Computed values

1. clean NiSi(010) (Pnma setting, b the shortest axis), RuO4 adsorbed, simulation cell cross-section 1.13 nm²: r2SCAN+rVV10 (remark: the adsorbed molecule has a nearly broken bond; the slab has a lower form) shortest distance from the molecule's O to the surface's Si 1.60 Å, shortest distance from the molecule's O to the surface's Ni 1.84 Å, shortest distance from the molecule's Ru to the surface's Si 2.56 Å, elongation of the molecule's most stretched Ru-O bond on adsorption 23 %, net Bader charge of the adsorbed molecule -3.51 e
2. two-atom system of uncharged Y and Tc in free space, ΔE = E_pair − ΣE_atom, lowest electronic state identified: scalar-relativistic ωB97M-V (remark: not checked against measurements) interaction energy (1.3 Å apart) 40.13 eV, interaction energy (1.4 Å apart) 22.96 eV, interaction energy (1.5 Å apart) 12.28 eV, interaction energy (1.6 Å apart) 5.828 eV, interaction energy (1.8 Å apart) 0.152 eV, interaction energy (2 Å apart) -1.638 eV
3. an isolated pair of neutral Be and Cu atoms, lowest electronic state found, spin-unrestricted: scalar-relativistic r2SCAN net number of unpaired spins (0.35 Å apart) 3, net number of unpaired spins (0.4 Å apart) 3, net number of unpaired spins (0.45 Å apart) 3, net number of unpaired spins (0.5 Å apart) 3, net number of unpaired spins (0.6 Å apart) 3, net number of unpaired spins (0.7 Å apart) 1
4. a-HfO2 (6.7 OH/nm²), reaction O-H* + PCl3 → O-PCl2* + HCl, simulation cell cross-section 1.19 nm²: r2SCAN+rVV10 (remark: one patch of a glass that a learned potential made; other bonds change too) Bader charge of the reacting H atom at the transition state 0.62 e, Bader charge of the reacting P atom at the transition state 1.54 e, Bader charge of the reacting Cl atom at the transition state -0.54 e
5. InGaZnO4 quenched into the amorphous state at 270 K ps⁻¹, O atom (neighbours Zn at 1.87 Å (which has 4 O), Zn at 1.94 Å (4 O), In at 2.03 Å (5 O)), pristine structure from quench run 3, 1 eV line broadening, absolute energy scale set by the measured peak of ZnO: r2SCAN with a full core hole (remark: such values missed their lab check; a learned potential made the glass) onset of the O K-edge absorption (where the cross-section reaches 0.25 Mb) 531.53 eV, centroid of the O K-edge absorption (over 528 to 548 eV) 538.47 eV, peak energy of the O K-edge absorption (1st of 3 peaks) 534.2 eV, peak energy of the O K-edge absorption (2nd of 3 peaks) 536.4 eV, peak energy of the O K-edge absorption (3rd of 3 peaks) 539.3 eV
6. NH2O⁻ attack on a SiF3-OSi(OH)3 cluster representing SiO2 with Si–O bond rupture in aqueous medium, 3 added explicit waters, c(etchant) = 1 mol/L, along the associative path: PBE0-D3(BJ)/SMD//B3LYP-D4 (remark: this method missed its lab check) Gibbs energy barrier at 25 °C (largest rise from the reactants or any minimum reached first, even off the path) 59.7 kJ/mol, log10 of the Eyring rate per bond in s⁻¹ (25 °C, 1 mol/L of etchant) 2.3
7. As DB (AsGaIn back-bonded) near Al2O3/In0.5Ga0.5As(001) with As termination, 1.4 Å into the In0.5Ga0.5As from interface 2, the lower As-terminated (001) face of In0.5Ga0.5As against Al2O3, total charge 0, reaction: among the atoms of As• + H2O, a step that breaks O-H and forms As-H: r2SCAN meta-GGA (remark: one path at one site in one model; a more direct path may be much lower; the reactants have a lower arrangement; only H's modes are counted; not checked against measurements) zero-point correction to the forward barrier (with hydrogen) -0.161 eV, zero-point correction to the forward barrier (with deuterium) -0.114 eV, zero-point correction to the reverse barrier (with hydrogen) -0.075 eV, zero-point correction to the reverse barrier (with deuterium) -0.053 eV, zero-point correction to the reaction energy (with hydrogen) -0.086 eV, zero-point correction to the reaction energy (with deuterium) -0.061 eV
8. Mo(CO)5/MoSi2(10-11) (hexagonal phase, Si termination): rev-vdW-DF2 (remark: the surface itself rearranges) longest C-O bond length within the adsorbate 1.52 Å
9. Lu vacancy on the Lu-terminated C15-Al2Lu(100) surface, bulk-truncated surface, most stable termination: r2SCAN meta-GGA (remark: not checked against measurements; a lower path may exist; uses lower magnetic states in which it wasn't relaxed; this ideal face wouldn't be stable in equilibrium) Vineyard attempt frequency (along the slower of two perpendicular surface axes) 12 THz, magnitude of the saddle's imaginary frequency (along the slower of two perpendicular surface axes) 0.9 THz
10. amorphous SiO2 with 4.1 OH per nm², C atom (in a molecule with no bond to the surface; bonded to H and 2 O) of intact adsorbed HCOOH, coverage 0.69 per nm²: HSE06 ΔSCF on r2SCAN+rVV10 geometries (remark: its lab check passed, but had no case like this; one small patch, and a learned potential made the glass; the surface is metastable, as it has a lower form; less sure, as electrons probably drifted into a level that the hole pulls down) core-level C 1s binding energy (from the vacuum level of the adsorbate-free surface, calibrated to one measured line) 295.80 eV
11. gas-phase dissociation triazole → C2H2N3 (SMILES C1=NC=N[N]1) + H, parent molecule: 1,2,4-triazole: ωB97M-V//ωB97X-D3(BJ) (remark: not checked against measurements) bond dissociation energy at 0 K 4.63 eV
12. reaction RuCp2* → Ru(cyclo[CCHCHCHCH])(Cp)* + H* on Ru(0001) precovered with 7.5 H per nm², cell cross-section 1.59 nm^2: rev-vdW-DF2 (remark: this method missed its lab check on clean surfaces' barriers; any barrier to entering the layer is left out) energy of the transition state relative to the gas-phase reactant -0.85 eV
13. appearance of O⁺ from gaseous MoOF2 under electron impact (co-products: MoF2 + 2 e⁻): PBE0-D3(BJ)//ωB97X-D3(BJ) (remark: not checked against measurements) thermochemical threshold energy at 0 K 20.38 eV
14. CH3CHCH3* dissociation into CH3CCH3* and H* on the Si-terminated C49-TiSi2(021) surface (a < c < b): rev-vdW-DF2 (remark: not checked against measurements) reaction energy (each species adsorbed separately) 0.61 eV
15. anatase titania [I4_1/amd, No. 141], Fe atom occupying a Ti lattice site (Fe_Ti), charge +1, spin 3/2, about D2d symmetry, nucleus: O with 3 Ti at 1.93 to 1.98 Å, 3.87 Å from the atom with the most spin, mean of 8 alike: PBEsol on HSE06 geometries (remark: a lower, rearranged state exists) isotropic ¹⁷O hyperfine coupling a -0.29 MHz, axial ¹⁷O hyperfine coupling b (A∥ = a + 2b) -0.45 MHz, quadrupole coupling eQVzz/h of ¹⁷O -0.86 MHz, net spin on the atom (in its Voronoi cell) 0.008 electrons
16. aqueous conversion of [Fe(CN)(H2O)5]²⁺ (octahedral, sextet, ligand bound by 1 C) to [Fe(HCN)(OH)(H2O)5]²⁺ (pentagonal bipyramidal, sextet, ligand bound by 1 N, protonated at C), balanced by liquid water; ligand, in any protonation state: cyanide: LC-ωPBE-D3(BJ)/SMD//B3LYP-D4 with no outer waters (remark: not checked against measurements) standard Gibbs energy change at 25 °C 21.4 kJ/mol